According to LAK on r²SCAN geometries, Mo-doped ZnO (P63mc, 2.08% of Zn sites substituted, 8.8×10²⁰ cm⁻³) (periodic dopants in the neutral charge state, lattice vectors of the r2SCAN-relaxed undoped host, spin-orbit effects omitted) (remark: not checked against measurements) has a mean energy of the lowest minority-spin Mo d level in the conduction band (above the valence band edge) of 3.31 eV, a bottom of the lowest minority-spin Mo d level in the conduction band (above the valence band edge) of 3.26 eV, a top of the lowest minority-spin Mo d level in the conduction band (above the valence band edge) of 3.34 eV, a filling of the lowest minority-spin Mo d level in the conduction band of 0.0 % and a share on Mo of the lowest minority-spin Mo d level in the conduction band of 65 %.

At the r²SCAN level, SnO2 (P42/mnm) with Mo on 2.08% of the Sn sites (5.7×10²⁰ cm⁻³) (periodic array of neutral dopants, at the undoped r2SCAN lattice, no spin-orbit coupling) (remark: not checked against measurements; dopant states pin the Fermi level, so the carrier count is an estimate) shows a mean energy of the lowest minority-spin Mo d level in the conduction band (above the valence band edge) of 3.71 eV, a bottom of the lowest minority-spin Mo d level in the conduction band (above the valence band edge) of 3.59 eV, a top of the lowest minority-spin Mo d level in the conduction band (above the valence band edge) of 3.83 eV, a filling of the lowest minority-spin Mo d level in the conduction band of 0.0 % and a share on Mo of the lowest minority-spin Mo d level in the conduction band of 72 %.